DFT results

Within r2SCAN, Mn3Co3S8 (R-3m, rhombohedral) is found to have a distance between the nearest cobalt and sulfur atoms of 2.28 Å and a distance between the nearest manganese and sulfur atoms of 2.34 Å.